rhombohedral V2WTa2C5 (R-3m) / PBEsol / density of states within about 0.2 eV of the Fermi energy: 0.501 states/eV per atom
monoclinic RuPd2NiSi4 (Pm), +2.4% uniaxial strain along [100], other dimensions held / PBEsol / density of states within about 0.2 eV of the Fermi energy: 0.250 states/eV per atom / strain energy: 6.953 meV atom⁻¹ / tension-positive uniaxial stress: 6.804 GPa
rhombohedral In2NAs (R3m) / r2SCAN / density of states within about 0.2 eV of the Fermi energy: 0.124 states/eV per atom
hexagonal YRu3Si2 (P6/mmm), -3% biaxial strain in the (0001) plane / r2SCAN+rVV10 (remark: doubtful: the k-mesh, or the interpolation on it, may be too coarse) / density of states within about 0.2 eV of the Fermi energy: 0.836 states/eV per atom
HfSnTe4, sheet / MS2 / density of states within about 0.2 eV of the Fermi energy: 0.301 states/eV per atom
Pb2BiTaO6 (P4/mmm), at 12 GPa / PBE / density of states within about 0.2 eV of the Fermi energy: 0.212 states/eV per atom
tetragonal Ba2PbSnO6 (P4/mmm), +1% biaxial strain in the (001) plane / SCAN (remark: doubtful) / density of states within about 0.2 eV of the Fermi energy: 0.039 states/eV per atom
MoReS4, sheet, +1.6% biaxial strain in its plane / r2SCAN (remark: doubtful: the average over energy may be far from the value at the Fermi level itself, and can even change the other way) / density of states within about 0.2 eV of the Fermi energy: 0.559 states/eV per atom
rock salt tin arsenide (Fm-3m) / AM05 / density of states within about 0.2 eV of the Fermi energy: 0.318 states/eV per atom / average vF: 14.97 10⁵ m/s
tetragonal CuSnO2 (P4mm) / optB88-vdW (remark: doubtful) / density of states within about 0.2 eV of the Fermi energy: 0.302 states/eV per atom
orthorhombic Ti3MoSi4 (Pmmm) / PBEsol / density of states within about 0.2 eV of the Fermi energy: 0.606 states/eV per atom
orthorhombic TaSi3C3Sn (Pmm2) / PBEsol / density of states within about 0.2 eV of the Fermi energy: 0.347 states/eV per atom
beta1-Cu3Al (Fm-3m) / WC / density of states within about 0.2 eV of the Fermi energy: 0.277 states/eV per atom / average vF: 11.60 10⁵ m/s
HfZrTi2N4 (Pmmm) / revPBE / density of states within about 0.2 eV of the Fermi energy: 0.403 states/eV per atom
rhombohedral NbHfCN (R3m), on the lattice of VHfCN / PBEsol / density of states within about 0.2 eV of the Fermi energy: 0.290 states/eV per atom / average vF: 7.537 10⁵ m/s
tetragonal Mn4H5 (P-42m), on the lattice of Ti4H5 / PBE / density of states within about 0.2 eV of the Fermi energy: 0.362 states/eV per atom / spin polarization near EF: -30.14 % / maximum spin magnetic moment on a single atom: 3.236 μB